First-principles data

Formula, Symmetry, Theory, Result
C3TiV2, "C2/m, monoclinic", r2SCAN meta-GGA, unscreened free-electron (Drude) plasma energy 4.51 eV; minimum Drude plasma frequency over polarization directions 4.28 eV; lowest plasmon frequency 12.64 eV; solar absorptance at zero transmittance 47 %; visible transmittance T_vis at a film thickness of 10 nm 22 %; spectral extent of optical hyperbolicity 0.00 eV
FrFe2Br8, C2/m, r2SCAN+U+rVV10, Fe-3d N(EF) per eV per Fe atom 0.022; Br-4p N(EF) per eV per Br atom 0.16